An O atom (bonded to 3 In and 1 Ga at 2.03 to 2.31 Å) in underdense amorphous InGaZnO₄ of density 4.75 g/cm³ (pristine structure from quench run 7) was studied in r²SCAN (remark: such values missed their lab check; a learned potential made the glass), where its quadrupole coupling C_Q of ¹⁷O equals -3.37 MHz and its field-gradient asymmetry η equals 0.47.